Computed values

We ran DFT-r2SCAN on Rh<sub>8</sub>Ni (No. 139) (at 4 GPa) and found that its theoretical bandgap energy is 0.00 eV.
We ran WC on ZnGaSbS (R3m) (remark: doubtful: it includes the strain energy of another functional's geometry) and found that its E<sub>f</sub> is -0.32 eV per atom.
We ran DFT-r2SCAN on Na<sub>2</sub>LaSbSe<sub>4</sub> (No. 10) and found that its mean atomic volume is 27.1 Å³/atom.
We ran DFT-r2SCAN on Y<sub>2</sub>CoMnCSi<sub>2</sub> (No. 8) (-1% uniaxial strain along [001]) and found that its DOS within ~0.2 eV of E<sub>F</sub> is 0.417 states/eV per atom, its strain energy is 0.868 meV atom⁻¹ and its σ<sub>uniaxial</sub> (tensile > 0) is -1.985 GPa.
We ran PET-MAD-S 1.6 (machine-learned potential) on ZrTiIr<sub>6</sub> (No. 225) and found that its mean atomic volume is 14.9 Å³/atom.
We ran DFT-HSE06 on Ga<sub>3</sub>Al<sub>3</sub>P<sub>4</sub>N<sub>2</sub> (No. 156) (-2.4% biaxial strain in the (11-20) plane) and found that its lattice parameter a is 3.560 angstrom, its lattice parameter c is 17.57 angstrom, its ρ<sub>calc</sub> is 3.731 g cm⁻³, its average nearest-neighbour interatomic distance is 2.116 angstrom, its shortest bond length from P to its first coordination sphere is 2.245 angstrom and its distance from P to its farthest first-shell neighbor is 2.313 angstrom.
When Cd<sub>3</sub>Mg<sub>3</sub>S<sub>2</sub>Te<sub>4</sub> (No. 156) is calculated with DFT-PBEsol (remark: without LO-TO splitting), the maximum zone-center phonon frequency (no LO-TO splitting) is 367 cm⁻¹.
We ran PET-MAD-S 1.6 (machine-learned potential) on NaTlGeF6 (F-43m) and found that its mean atomic volume is 15.7 Å³/atom.
When Mn<sub>4</sub>CoPtNi<sub>4</sub> (No. 83) (+3% biaxial strain in the (001) plane) is calculated with DFT-PBEsol (remark: not the ground state), the lattice parameter a is 5.902 angstrom, the lattice parameter c is 3.425 angstrom, the ρ<sub>calc</sub> is 9.860 g cm⁻³, the average nearest-neighbour interatomic distance is 2.466 angstrom, the shortest bond length from Co to its first coordination sphere is 2.504 angstrom and the distance from Co to its farthest first-shell neighbor is 2.509 angstrom.
When Cs2NaSbClF5 (I4mm) is calculated with PET-OMat-S+D3(BJ) (machine-learned potential), the elastic tensor component C<sub>44</sub> is 8.46 GPa, the VRH Poisson's ratio is 0.316, the polycrystalline longitudinal sound velocity is 3.265 km s⁻¹, the speed of sound (shear waves, polycrystal) is 1.695 km s⁻¹ and the θ<sub>D</sub> from elastic constants is 203.7 K.
When Al<sub>2</sub>GeS (No. 122) (at 6 GPa) is calculated with mBJ, the strong-absorption edge at α = 10 × 10⁴ cm⁻¹ is 2.678 eV, the optical reflectance for 589 nm light is 29.98 %, the refractive index at 589 nm is 3.420, the k at 589 nm is 0.040, the refractive index at 193 nm is 1.470 and the k at 193 nm is 2.195.
When AgSbS<sub>2</sub> (silver antimony sulfide) (No. 62) (+1% biaxial strain in the (010) plane, other dimensions held) is calculated with DFT-r2SCAN, the m<sub>h</sub>* (harmonic average over directions) is 1.513 m0, the strain energy is 1.102 meV atom⁻¹ and the half-trace of the in-plane stress tensor (compression negative) is 0.790 GPa.
When Zr<sub>2</sub>SOH<sub>2</sub>Br<sub>2</sub> (No. 6) is calculated with rev-vdW-DF2, the k at 193 nm is 1.930.
When SiGe<sub>4</sub>C<sub>3</sub> (No. 121) (+4.5% biaxial strain in the (100) plane) is calculated with DFT-HSE06, the mean atomic volume is 14.8 Å³/atom.
When RuCoNi<sub>2</sub>Al<sub>6</sub> (No. 156) is calculated with SevenNet-0 (machine-learned potential) (remark: without LO-TO splitting), the maximum zone-center phonon frequency (no LO-TO splitting) is 331 cm⁻¹.
We ran DFT-PBEsol on Li<sub>2</sub>CsAsI<sub>6</sub> (No. 148) and found that its E<sub>f</sub> is -1.08 eV per atom.